compound	space group	theory	result
Hf4Zn3Al	Pmm2	r²SCAN	wavelength (dip in reflectance) 400 nm; reflectance (dip in reflectance) 35 %
orthorhombic Np2ClF5	#71	HSE	computed band gap 3.82 eV